Computed values

| Crystal | Space group | System | Theory | Remark | E_surf [J/m2] |
|---|---|---|---|---|---|
| Ta4CN | C2/m | (010) surface, 6.2 Å film | MACE-MPA-0 (machine-learned potential) | - | 2.67 |
| Sn₄GeTe₅(112̄0) slab | R3̄m | 6.6 Å thick film | HSE06 | doubtful: it includes the strain energy of another functional's geometry | 0.37 |
| ZnLiNaTe₂(112̄0) slab | P3m1 | 8.8 Å thick film | PET-MAD-S 1.6 (machine-learned potential) | - | 0.32 |
| AlNiRuNb(1 1 0) slab | F4̄3m | 4.3 Å thick film | GGA-PBEsol | - | 2.15 |
| Ni₂CoRu(112̄0) slab | R3̄m | 7.6 Å thick film | PBEsol+SOC | - | 2.70 |
| Co₂CuSrF₈(0 1 0) slab | Cmmm | 10.8 Å thick film | PBEsol+U | doubtful: it includes the strain energy of another functional's geometry | 0.43 |
| Al₂Cs₂P₂S(0 1 0) slab | C2/m | 9.9 Å thick film | TM | doubtful: it includes the strain energy of another functional's geometry | 0.51 |
| Ga₂SiS(1 1 0) slab | I4̄2d | 5.9 Å thick film | MACE-MPA-0 (machine-learned potential) | - | 0.59 |
| HgMgSe₂(1 0 0) slab | Pna2₁ | 7.4 Å thick film | GGA-PBEsol | - | 0.29 |
| Cd₃Mg₂Se₂Te₃(0 1 0) slab | Imm2 | 4.5 Å thick film | PET-MAD-S 1.6+D3(BJ) (machine-learned potential) | - | 0.40 |
| LaCa₄Se₅(1 0 0) slab | I4/mmm | 8.3 Å thick film | r²SCAN | - | 0.89 |
| YMoN3 | Ama2 | (100) surface, 5.6 Å film | r2SCAN+SOC | doubtful: it includes the strain energy of another functional's geometry | 1.45 |
| InZn₅Zr₆(0 0 1) slab | Immm | 13.1 Å thick film | GGA-PBEsol | - | 1.81 |
| NiB(1 1 0) slab | I4₁/amd | 4.1 Å thick film | HSEsol | doubtful: it includes the strain energy of another functional's geometry | 1.95 |
| GaRb₄I₅(1 1 0) slab | I4 | 15.9 Å thick film | HSE06 | - | 0.13 |
| RbBaBr3 | Pmmn | (100) surface, 7.3 Å film | GGA-PBEsol | - | 0.23 |
| vacancy-ordered double perovskite ZrRb₂Cl₆(1 1 1) slab | Fm3̄m | 5.8 Å thick film | SevenNet-l3i5+D3(BJ) (machine-learned potential) | - | 0.14 |
| Ti₂N(101̄1) slab | P3̄1m | 6.5 Å thick film | MACE-MPA-0 (machine-learned potential) | - | 2.25 |
| MoVTa(1 0 0) slab | P4/nmm | 4.7 Å thick film | GGA-PBEsol | - | 3.19 |
| Cd₄S₃Te(112̄0) slab | R3m | 10.6 Å thick film | r²SCAN | - | 0.33 |
| LuRb₃F₆(0 1 0) slab | C2/m | 9.9 Å thick film | HISS | doubtful: it includes the strain energy of another functional's geometry | 0.29 |
| Sn₂CaS₃(1 1 0) slab | I4/mmm | 11.4 Å thick film | PET-OMAD-S (machine-learned potential) | - | 0.21 |
| InMnCsCl₆(112̄0) slab | P312 | 6.5 Å thick film | r²SCAN | - | 0.15 |
| CrBaO₄(0 0 1) slab | Cmcm | 4.0 Å thick film | PET-MAD-S 1.6 (machine-learned potential) | - | 0.33 |
| VTi₂C(112̄0) slab | P6₃/mmc | 5.9 Å thick film | HSEsol | doubtful: it includes the strain energy of another functional's geometry | 2.37 |
| In2Al2AsSb3 | P3m1 | (11-20) surface, 8.8 Å film | HSE06 | doubtful: it includes the strain energy of another functional's geometry | 0.45 |
| Sn₂PbSe₂Te(112̄0) slab | P3m1 | 6.5 Å thick film | GGA-PBEsol | - | 0.44 |
| Nb₄GeSe₈(0 0 1) slab | F4̄3m | 15.6 Å thick film | PET-OMat-S (machine-learned potential) | - | 0.21 |
| Au3Sn2 | Fdd2 | (010) surface, 7.0 Å film | r²SCAN | - | 0.54 |
| InLaOSe₂(1 0 0) slab | P4/nmm | 8.2 Å thick film | LDA | doubtful: it includes the strain energy of another functional's geometry | 0.60 |
| Cu₃YMg₃(0001) slab | P6₃/m | 4.4 Å thick film | LDA | doubtful: it includes the strain energy of another functional's geometry | 1.37 |
| AuURbSe₃(1 1 0) slab | Cmcm | 4.0 Å thick film | PET-OMat-S (machine-learned potential) | - | 0.47 |